compound  symmetry  method  result
Br8CsFe2Li  C2/m  r2SCAN+U+rVV10 shifted to the HSE06 gap  refractive index at 589 nm (at 39° from a) 1.97; refractive index at 589 nm (nearly perpendicular to the ac plane) 1.98; refractive index at 589 nm (at 50° from c) 2.01
AlCaRbS3  Cmcm  r2SCAN+rVV10 shifted to the HSE06 gap  refractive index at 589 nm (along a) 2.04; refractive index at 589 nm (along b) 2.00; refractive index at 589 nm (along c) 2.06
BaCu2(AsO4)2  P-1  r2SCAN shifted to the HSE06 gap  refractive index at 589 nm (at 44° from b) 1.71; refractive index at 589 nm (at 22° from a) 1.82; refractive index at 589 nm (at 11° from c) 1.87
La4Se7S  P1  r2SCAN+rVV10 shifted to the HSE06 gap  refractive index at 589 nm (nearly perpendicular to the ab plane) 3.08; refractive index at 589 nm (at 6° from b) 4.25; refractive index at 589 nm (nearly perpendicular to the bc plane) 4.67
AgSbSe2 (silver antimony diselenide)  C2/c  r2SCAN shifted to the HSE06 gap  refractive index at 589 nm (along b) 4.01; refractive index at 589 nm (at 7° from a) 4.12; refractive index at 589 nm (nearly perpendicular to the ab plane) 6.34
(C4H6O2N2)(C2H2O4)·2H2O  P-1  r2SCAN+rVV10 shifted to the HSE06 gap  refractive index at 589 nm (at 35° from c) 1.44; refractive index at 589 nm (at 31° from a) 1.60; refractive index at 589 nm (at 33° from b) 1.76
CsSmW2O8  P-3m1  r2SCAN shifted to the HSE06 gap  refractive index at 589 nm (across c) 1.71; refractive index at 589 nm (along c) 1.75
Br6CaKV  C2/c  r2SCAN+U+rVV10 shifted to the HSE06 gap  refractive index at 589 nm (nearly perpendicular to the ab plane) 1.83; refractive index at 589 nm (along b) 1.85; refractive index at 589 nm (at 4° from a) 1.85
Co3Se4V  R3m  r2SCAN shifted to the HSE06 gap  refractive index at 589 nm (across c) 3.94; refractive index at 589 nm (along c) 3.48
BiLiS4U  Imma  r2SCAN+rVV10 shifted to the HSE06 gap  refractive index at 589 nm (along a) 2.63; refractive index at 589 nm (along b) 2.47; refractive index at 589 nm (along c) 2.51
CdCl5FeK  C2/c  r2SCAN+U+rVV10 shifted to the HSE06 gap  refractive index at 589 nm (nearly perpendicular to the bc plane) 1.76; refractive index at 589 nm (along b) 1.78; refractive index at 589 nm (at 6° from c) 1.78
RbBiZn2Br8  R-3  r2SCAN+rVV10 shifted to the HSE06 gap  refractive index at 589 nm (across c) 2.11; refractive index at 589 nm (along c) 2.13
CaFeLa2O6  C2/m  r2SCAN+U shifted to the HSE06 gap  refractive index at 589 nm (at 49° from a) 2.15; refractive index at 589 nm (nearly perpendicular to the ac plane) 2.39; refractive index at 589 nm (at 18° from c) 2.48
As3InSr3  Pnma  r2SCAN+rVV10 shifted to the HSE06 gap  refractive index at 589 nm (along a) 3.46; refractive index at 589 nm (along b) 3.27; refractive index at 589 nm (along c) 3.49
CoLiO3Rb  Cmcm  r2SCAN+U shifted to the HSE06 gap  refractive index at 589 nm (along a) 2.57; refractive index at 589 nm (along b) 2.28; refractive index at 589 nm (along c) 2.78
Co5O8  C2  r2SCAN+U shifted to the HSE06 gap  refractive index at 589 nm (at 24° from c) 3.18; refractive index at 589 nm (at 20° from a) 3.41; refractive index at 589 nm (along b) 3.79
Cs4S11Ta2  Pca2_1  r2SCAN+rVV10 shifted to the HSE06 gap  refractive index at 589 nm (along a) 2.28; refractive index at 589 nm (along b) 2.31; refractive index at 589 nm (along c) 2.36
As4S5  P21/m  r2SCAN+rVV10 shifted to the HSE06 gap  refractive index at 589 nm (along a) 2.67; refractive index at 589 nm (along b) 2.84; refractive index at 589 nm (perpendicular to the ab plane) 2.84
MoTe6W2  P-6m2  r2SCAN shifted to the HSE06 gap with spin–orbit coupling  refractive index at 589 nm (across c) 4.70; refractive index at 589 nm (along c) 3.71
BaCl6NaTb  P-31c  r2SCAN+rVV10 shifted to the HSE06 gap  refractive index at 589 nm (across c) 1.69; refractive index at 589 nm (along c) 1.68
C9H12O5  P2_1  r2SCAN+rVV10 shifted to the HSE06 gap  refractive index at 589 nm (at 3° from a) 1.57; refractive index at 589 nm (along b) 1.59; refractive index at 589 nm (nearly perpendicular to the ab plane) 1.62
NaDyO2  I41/amd  r2SCAN shifted to the HSE06 gap  refractive index at 589 nm (across c) 1.85; refractive index at 589 nm (along c) 1.88
BrClFSm  R3m  r2SCAN+rVV10 shifted to the HSE06 gap  refractive index at 589 nm (across c) 1.89; refractive index at 589 nm (along c) 1.86
CsO6Se2Tl3  P-3  r2SCAN shifted to the HSE06 gap  refractive index at 589 nm (across c) 2.09; refractive index at 589 nm (along c) 2.02